DFT results

Formula & Symmetry & Case & Functional & Remark & Result & measured \\
\hline
monoclinic CoSb$_2$ & P2$_1$/c & spin polarisation off & r2SCAN+rVV10 & - & formation enthalpy -0.11 eV/atom & CoSb2 (P21/c): formation enthalpy -13 kcal/mol (single crystal, 298 K) \\
Zr$_5$O$_3$ & C2 & - & r2SCAN meta-GGA & - & cell volume per atom 15.7 A^3/atom & - \\
W$_3$Al & Pm$\bar{3}$n & (111)-oriented surface & r2SCAN meta-GGA & - & vacuum work function 4.35 eV & - \\
Ni$_3$AlSn & P$\bar{3}$m1 & - & r2SCAN meta-GGA & - & cell volume per atom 13.6 A^3/atom & - \\
Rb$_2$ThIrO$_6$ & R3 & - & r2SCAN meta-GGA & - & formation enthalpy -2.01 eV/atom & - \\
KAlSiSe4 & I222 & - & HSE06 hybrid DFT & - & calculated band-gap energy 3.36 eV & - \\
SiF$_4$ & I$\bar{4}$3m & - & diffusion Monte Carlo on cohesion (with LDA's fixed nodes, against r2SCAN) & - & cohesive energy correction ΔE$_{coh}$ from diffusion quantum Monte Carlo 0.06 eV/atom & - \\
Na$_2$ZnSnO$_4$ & I$\bar{4}$2m & (110)-oriented surface & r2SCAN meta-GGA & - & ionisation energy 4.86 eV & - \\
GaHfSbO$_6$ & P2$_1$2$_1$2 & - & r2SCAN+rVV10 & - & formation enthalpy -2.51 eV/atom & - \\
double perovskite Ca$_2$CrOsO$_6$ & - & - & r2SCAN meta-GGA & - & G-modulus 97 GPa; Young modulus 248 GPa & - \\
Cs$_4$Mn$_3$(AsF$_6$)F$_9$ & P2$_1$/m & - & r2SCAN+U & - & mass density 4.16 g/cc; E$_{hull}$ (compound itself excluded from the hull) 48 meV/atom & - \\
FeVO$_3$ & R$\bar{3}$ & - & r2SCAN+U & - & bulk modulus B$_0$ 218 GPa & - \\
Rb2K2TiSiF12 & R-3m & - & HSE06 hybrid DFT & - & calculated band-gap energy 7.11 eV & - \\
Heusler ScCo$_2$Sn & - & double counting: fixed, bands: pbesol, kelvin: 600 & PBEsol+DMFT at 600 K with a fixed double counting & - & share of the density of states projected onto magnetic ions at the poorer gap edge in dynamical mean-field theory (0 if there is no gap or a wide band sets it) 0.00 % & - \\
K$_2$LiAsF$_6$ & Pmmn & - & r2SCAN meta-GGA & - & cell volume per atom 14.4 A^3/atom & - \\
ZnCr2ZrSe6 & Pmc21 & - & r2SCAN+rVV10 & the magnetic order is undecided & total magnetic moment per atom 0.60 Bohr magnetons per atom & - \\